Computed values

r2SCAN ΔSCF on HSE06 geometries run on β-phase Ga2O3(-201) with an amorphous SiO2 overlayer, O atom (bonded to 3 Ga at 1.89 to 1.93 Å; 3.0 Å from the defect's centre; 1.4 Å into the β-Ga2O3 from the interface) at interstitial H (charge -1; 1.1 Å into the β-Ga2O3 from the interface) in a stack (remark: atoms' shifts narrowly missed their lab check; one small model of the interface; includes a wider rearrangement of the stack; a lower structure may be missing) finished: core-level O 1s binding-energy shift (relative to the same atom without the defect) = -0.22 eV